Calculated properties

When CdMg4O6Zn [C2/m, #12] is calculated with DFT (r2SCAN), the density is 5.119 g/cm³, the mean distance to the nearest neighbour is 2.111 Å, the lattice constant a is 15.89 Å, the lattice constant b is 3.038 Å, the lattice constant c is 5.282 Å and the β of the conventional cell is 109.2 °. When Bi3Cd3S2Sc3Se [Cm, #8] is calculated with hybrid DFT (HSE06), the density is 5.360 g/cm³, the mean distance to the nearest neighbour is 2.634 Å, the lattice constant a is 7.762 Å, the lattice constant b is 13.45 Å, the lattice constant c is 7.810 Å and the β of the conventional cell is 109.3 °. We ran DFT-PBEsol on Ga2PbTe4 [C2/m, #12] and found that its density is 6.317 g/cm³, its mean distance to the nearest neighbour is 2.684 Å, its lattice constant a is 15.10 Å, its lattice constant b is 4.424 Å, its lattice constant c is 6.885 Å and its β of the conventional cell is 101.6 °. When AsCdPSn [Cc, #9] is calculated with hybrid DFT (HSE06), the density is 5.204 g/cm³, the mean distance to the nearest neighbour is 2.560 Å, the lattice constant a is 8.540 Å, the lattice constant b is 8.543 Å, the lattice constant c is 7.258 Å and the β of the conventional cell is 125.7 °. We ran DFT-PBEsol on Al3Fe5Mn [Fmm2, #42] (remark: doubtful) and found that its density is 6.811 g/cm³, its mean distance to the nearest neighbour is 2.392 Å, its lattice constant a is 3.744 Å, its lattice constant b is 11.25 Å, its lattice constant c is 9.615 Å and its mean distance from Mn to its 8 nearest neighbours is 2.446 Å. We ran DFT (r2SCAN) on PPt3Sr [I4mm, #107] and found that its density is 12.77 g/cm³, its mean distance to the nearest neighbour is 2.460 Å, its lattice constant a is 4.133 Å, its lattice constant c is 10.72 Å and its mean distance from the Sr site to its 16 nearest neighbours is 3.264 Å. When Cu2GeHgSe2Te2 [Fmm2, #42] is calculated with DFT (r2SCAN), the density is 6.513 g/cm³, the mean distance to the nearest neighbour is 2.505 Å, the lattice constant a is 8.478 Å, the lattice constant b is 8.515 Å, the lattice constant c is 11.49 Å and the mean distance from the Hg site to its 4 nearest neighbours is 2.776 Å. When C2MoNb2Ta [P3m1, #156] is calculated with DFT (r2SCAN), the density is 9.902 g/cm³, the mean distance to the nearest neighbour is 2.167 Å, the lattice constant a is 3.114 Å, the lattice constant c is 9.722 Å and the mean distance from the Mo site to its 3 nearest neighbours is 2.130 Å.